Sc$_{3}$C (space group C2/m) / DFT-r2SCAN / volume: 19.6 Å³/atom
YZr$_{2}$Bi (space group Cmcm) / DFT-r2SCAN / volume: 26.2 Å³/atom
CaCdF$_{4}$ (space group P4/mmm) / r²SCAN+rVV10 / volume: 13.1 Å³/atom
PbBi2Se4 (space group R-3m) / r²SCAN+rVV10 / volume: 29.0 Å³/atom
V$_{2}$Cu (space group I4/mmm) / DFT (LDA) / volume: 12.3 Å³/atom
normal spinel CoGa$_{2}$O$_{4}$ / DFT-r2SCAN / volume: 10.4 Å³/atom
CaGeN$_{2}$ (space group I$\bar{4}$2d) / r²SCAN+rVV10 / volume: 13.0 Å³/atom
Sb$_{2}$SiTe$_{4}$ (space group R$\bar{3}$m) / vdW-DF-cx / volume: 29.6 Å³/atom
KNdZnTe$_{3}$ (space group Cmcm) / DFT-r2SCAN / volume: 35.0 Å³/atom
SrCaSi$_{4}$ (space group I$\bar{4}$m2) / DFT-r2SCAN / volume: 21.6 Å³/atom
CaV3O8 (space group P21/m) / r²SCAN+U / volume: 12.6 Å³/atom
Sm$_{2}$Al$_{3}$Ge$_{4}$ (space group Cmce) / DFT-r2SCAN / volume: 19.7 Å³/atom
Ca4Nb2O9 (space group P-3c1) / DFT-r2SCAN / volume: 13.4 Å³/atom
Ge3AsP2 (space group C2/m) / r²SCAN+D4 / volume: 22.4 Å³/atom
Sc$_{2}$S$_{3}$ (space group Fddd) / DFT-r2SCAN / volume: 21.4 Å³/atom
Zr$_{3}$TiSn$_{4}$O$_{12}$ (space group Pm) / DFT-HSE06 / volume: 14.1 Å³/atom
Th$_{2}$C$_{2}$As (space group C2/c) / DFT-r2SCAN / volume: 20.5 Å³/atom
Ag$_{2}$GaBO$_{4}$ (space group I$\bar{4}$) / DFT-HSE06 / volume: 11.3 Å³/atom
RaMn$_{2}$O(AsO$_{4}$)$_{2}$ (space group C2) / r²SCAN+U / volume: 15.0 Å³/atom
LaPd$_{3}$S$_{4}$ (space group Pm$\bar{3}$n) / DFT-r2SCAN / volume: 19.4 Å³/atom
Co$_{4}$MnS$_{8}$ (space group F$\bar{4}$3m) / DFT-r2SCAN / volume: 16.5 Å³/atom
ScHf3O (space group Pm-3m) / DFT-r2SCAN / volume: 18.4 Å³/atom
HfIn$_{4}$C$_{4}$ (space group P$\bar{3}$m1) / DFT-PBEsol / volume: 15.5 Å³/atom
TiVGaC (space group P6$_{3}$mc) / DFT-r2SCAN / volume: 12.6 Å³/atom